| formula | symmetry | theory | remark | result |
|---|---|---|---|---|
| YAl3N4 | Cmmm | DFT (r2SCAN) | - | Hill-averaged shear modulus G_H 154.0 GPa; VRH Young's modulus 377.6 GPa; ν (Hill average) 0.226; longitudinal acoustic velocity (polycrystalline average) 9.601 km s⁻¹; transverse sound velocity v_t of the polycrystalline aggregate 5.713 km s⁻¹; θ_D from elastic constants 875.9 K |
| triclinic ordered YGaAl₀.₅In₀.₅N₃ | P1 | MACE-MPA-0+D3(BJ) (machine-learned potential) | - | Hill-averaged shear modulus G_H 52.16 GPa; VRH Young's modulus 139.8 GPa; Γ-point frequency of the computational cell's topmost phonon branch 683.7 cm^-1; enthalpy of mixing ΔH_mix from the Cm end members YGaAlN₃ and YGaInN₃ -6.864 meV per atom |
| monoclinic Ga₂Al₂SiO₈ | Cm | SevenNet-0+D3(BJ) (machine-learned potential) | - | Hill-averaged shear modulus G_H 86.05 GPa; VRH Young's modulus 220.9 GPa; ν (Hill average) 0.284 |
| WVO4 | Cmmm | MACE-MPA-0 (machine-learned potential) | doubtful: it relaxed to a cell whose proportions differ from the given one's by over 8% | Hill-averaged shear modulus G_H 75.18 GPa; VRH Young's modulus 198.8 GPa |
| rock-salt ScN | Fm-3m | LAK | - | Hill-averaged shear modulus G_H 170.0 GPa; VRH Young's modulus 404.8 GPa; C11 420.6 GPa; C12 116.6 GPa; C44 183.2 GPa; ν (Hill average) 0.191 |
| orthorhombic ordered Zn₀.₅Cd₀.₅Se₀.₅S₀.₂₅Te₀.₂₅ | Pmm2 | Stillinger-Weber (force field) | - | Hill-averaged shear modulus G_H 31.53 GPa; VRH Young's modulus 81.15 GPa; Γ-point frequency of the computational cell's topmost phonon branch 416.4 cm^-1; enthalpy of mixing ΔH_mix from the Pmm2 end members Cd₄Se₂STe and Zn₄Se₂STe 17.94 meV per atom; ν (Hill average) 0.287; longitudinal acoustic velocity (polycrystalline average) 4.413 km s⁻¹ |
| monoclinic Hf₂Ti₄C₃N₃ | Cm | PET-OMat-S (machine-learned potential) | - | Hill-averaged shear modulus G_H 172.3 GPa; VRH Young's modulus 420.1 GPa; ν (Hill average) 0.219 |
| In3AlN4 | Pm | PET-OMAD-S (machine-learned potential) | - | Hill-averaged shear modulus G_H 62.84 GPa; VRH Young's modulus 164.7 GPa; ν (Hill average) 0.310; H_V (empirical estimate) 9.489 GPa; longitudinal acoustic velocity (polycrystalline average) 6.029 km s⁻¹; transverse sound velocity v_t of the polycrystalline aggregate 3.162 km s⁻¹ |
| orthorhombic NbWMoSi₆ | Fmm2 | PET-OMAD-S (machine-learned potential) | - | Hill-averaged shear modulus G_H 144.6 GPa; VRH Young's modulus 346.4 GPa; ν (Hill average) 0.198; longitudinal acoustic velocity (polycrystalline average) 7.250 km s⁻¹; transverse sound velocity v_t of the polycrystalline aggregate 4.450 km s⁻¹; θ_D from elastic constants 611.5 K |
| trigonal ordered Ge₀.₅SiSn₀.₅C | P3m1 | SevenNet-0 (machine-learned potential) | - | Hill-averaged shear modulus G_H 42.25 GPa; VRH Young's modulus 111.2 GPa; C11 163.8 GPa; C12 68.92 GPa; C13 66.76 GPa; C33 172.3 GPa |
| zincblende Si₀.₅Ge₀.₅ | - | DFT (LDA) | - | Hill-averaged shear modulus G_H 61.98 GPa; VRH Young's modulus 149.9 GPa; C11 148.1 GPa; C12 54.75 GPa; C44 74.95 GPa; ν (Hill average) 0.209 |
| monoclinic ordered Hf₀.₅Zr₀.₅N | C2/m | SevenNet-l3i5 (machine-learned potential) | - | Hill-averaged shear modulus G_H 131.8 GPa; VRH Young's modulus 339.7 GPa; ν (Hill average) 0.289; longitudinal acoustic velocity (polycrystalline average) 6.557 km s⁻¹; transverse sound velocity v_t of the polycrystalline aggregate 3.574 km s⁻¹; θ_D from elastic constants 518.7 K |
| rhombohedral SnBiSbTe₄ | R3m | DFT (LDA) | - | Hill-averaged shear modulus G_H 27.42 GPa; VRH Young's modulus 67.73 GPa; C11 85.77 GPa; C12 20.72 GPa; C13 29.84 GPa; C33 55.73 GPa |
| Sn3SiO8 | C2/m | SevenNet-l3i5+D3(BJ) (machine-learned potential) | - | Hill-averaged shear modulus G_H 102.9 GPa; VRH Young's modulus 262.8 GPa |
| Sn5Si3 | P-43m | PET-OMAD-S (machine-learned potential) | - | Hill-averaged shear modulus G_H 23.90 GPa; VRH Young's modulus 62.06 GPa; Γ-point frequency of the computational cell's topmost phonon branch 323.4 cm^-1; ΔH_mix from the Fd3̄m end members Si and Sn 128.0 meV per atom |
| In2HfSiO7 | Cm | MACE-MPA-0+D3(BJ) (machine-learned potential) | - | Hill-averaged shear modulus G_H 40.78 GPa; VRH Young's modulus 109.0 GPa; Γ-point frequency of the computational cell's topmost phonon branch 988.9 cm^-1; enthalpy of mixing ΔH_mix from the C2/m end members In₂Hf₂O₇ and In₂Si₂O₇ 5.346 meV per atom; ν (Hill average) 0.337; longitudinal acoustic velocity (polycrystalline average) 5.250 km s⁻¹ |
| MnPtSb | P42/mmc | SevenNet-l3i5 (machine-learned potential) | - | Hill-averaged shear modulus G_H 28.46 GPa; VRH Young's modulus 79.51 GPa; C11 159.2 GPa; C12 115.0 GPa; C13 114.8 GPa; C33 152.0 GPa |
| SnSi3Ge4 | P-43m | DFT (r2SCAN) | - | Hill-averaged shear modulus G_H 54.32 GPa; VRH Young's modulus 131.2 GPa; enthalpy of mixing ΔH_mix from the F4̄3m end members SiGe and SnGe 41.83 meV per atom; ν (Hill average) 0.208; H_V (empirical estimate) 8.203 GPa; longitudinal acoustic velocity (polycrystalline average) 5.749 km s⁻¹ |
| orthorhombic CoPt₂Ni₂ | Imm2 | PET-OMat-S (machine-learned potential) | - | Hill-averaged shear modulus G_H 83.06 GPa; VRH Young's modulus 219.2 GPa; ν (Hill average) 0.320; longitudinal acoustic velocity (polycrystalline average) 4.647 km s⁻¹; transverse sound velocity v_t of the polycrystalline aggregate 2.392 km s⁻¹; θ_D from elastic constants 339.5 K |
| trigonal zinc silicon nitride (ZnSiN₂) | P3m1 | PET-OMat-S (machine-learned potential) | - | Hill-averaged shear modulus G_H 91.46 GPa; VRH Young's modulus 231.0 GPa; C11 294.3 GPa; C12 111.9 GPa; C13 73.52 GPa; C33 354.1 GPa |
| InGa3Al4P6As2 | Cm | GFN1-xTB (tight binding) | - | Hill-averaged shear modulus G_H 32.97 GPa; VRH Young's modulus 85.25 GPa; Γ-point frequency of the computational cell's topmost phonon branch 388.0 cm^-1; ν (Hill average) 0.293; H_V (empirical estimate) 4.979 GPa; longitudinal acoustic velocity (polycrystalline average) 5.619 km s⁻¹ |
| trigonal Sn₂PtS₄Se₂ | P3m1 | PBE+D3(BJ) | - | Hill-averaged shear modulus G_H 24.81 GPa; VRH Young's modulus 62.02 GPa; C11 139.0 GPa; C12 40.93 GPa; C13 22.57 GPa |
| Sn3PbSe4 | Pm-3m | DFT (LDA) | - | Hill-averaged shear modulus G_H 32.64 GPa; VRH Young's modulus 83.36 GPa; C11 157.5 GPa; C12 14.63 GPa; C44 18.12 GPa; ν (Hill average) 0.277 |
| monoclinic ordered Sn₀.₅Ge₀.₅O₂ | P2₁/c | rigid-ion Morse (force field) | - | Hill-averaged shear modulus G_H 118.4 GPa; VRH Young's modulus 307.5 GPa; ν (Hill average) 0.299; longitudinal acoustic velocity (polycrystalline average) 7.637 km s⁻¹; transverse sound velocity v_t of the polycrystalline aggregate 4.091 km s⁻¹; θ_D from elastic constants 631.6 K |
| monoclinic BaSnO₂ | P2₁/c | SevenNet-l3i5 (machine-learned potential) | - | Hill-averaged shear modulus G_H 19.66 GPa; VRH Young's modulus 51.10 GPa |
| rhombohedral ScZnAlO₄ | R3m | DFT (PBEsol) | - | Hill-averaged shear modulus G_H 32.13 GPa; VRH Young's modulus 90.59 GPa; C11 233.8 GPa; C12 205.7 GPa; C13 90.97 GPa |
| orthorhombic Na₄SeSO₈ | F222 | MACE-MPA-0 (machine-learned potential) | - | Hill-averaged shear modulus G_H 20.18 GPa; VRH Young's modulus 51.52 GPa; Γ-point frequency of the computational cell's topmost phonon branch 1017 cm^-1; enthalpy of mixing ΔH_mix from the Fddd end members Na₂SO₄ and Na₂SeO₄ 6.321 meV per atom; ν (Hill average) 0.276; longitudinal acoustic velocity (polycrystalline average) 4.832 km s⁻¹ |
| monoclinic MgCdHgO₃ | Cm | SevenNet-0+D3(BJ) (machine-learned potential) | - | Hill-averaged shear modulus G_H 18.48 GPa; VRH Young's modulus 52.16 GPa; Γ-point frequency of the computational cell's topmost phonon branch 514.8 cm^-1; ν (Hill average) 0.411; longitudinal acoustic velocity (polycrystalline average) 4.198 km s⁻¹; transverse sound velocity v_t of the polycrystalline aggregate 1.629 km s⁻¹ |
| tetragonal Hf₂Nb₂C₂PN | I4/mmm | PET-OMat-S (machine-learned potential) | - | Hill-averaged shear modulus G_H 128.9 GPa; VRH Young's modulus 325.5 GPa; Γ-point frequency of the computational cell's topmost phonon branch 596.4 cm^-1; ν (Hill average) 0.263; longitudinal acoustic velocity (polycrystalline average) 6.449 km s⁻¹; transverse sound velocity v_t of the polycrystalline aggregate 3.658 km s⁻¹ |
| trigonal In₃Al₂GaN₆ | P31m | PET-OMat-S (machine-learned potential) | - | Hill-averaged shear modulus G_H 78.25 GPa; VRH Young's modulus 198.7 GPa; Γ-point frequency of the computational cell's topmost phonon branch 684.3 cm^-1; enthalpy of mixing ΔH_mix from the P3m1 end members InGaN₂ and InAlN₂ -1.463 meV per atom |
| orthorhombic Sn₃PbGe₂Si₂ | Fmm2 | PET-OMAD-S (machine-learned potential) | - | Hill-averaged shear modulus G_H 20.40 GPa; VRH Young's modulus 53.99 GPa; Γ-point frequency of the computational cell's topmost phonon branch 327.5 cm^-1; enthalpy of mixing ΔH_mix from the Pmm2 end members Sn₂GeSi and Pb₂GeSi 7.075 meV per atom |
| monoclinic ordered Co₂Hf₀.₅Zr₀.₅Si₂ | C2/m | PET-OMat-S (machine-learned potential) | - | Hill-averaged shear modulus G_H 98.94 GPa; VRH Young's modulus 250.8 GPa; ν (Hill average) 0.268; longitudinal acoustic velocity (polycrystalline average) 6.395 km s⁻¹; transverse sound velocity v_t of the polycrystalline aggregate 3.603 km s⁻¹; θ_D from elastic constants 501.7 K |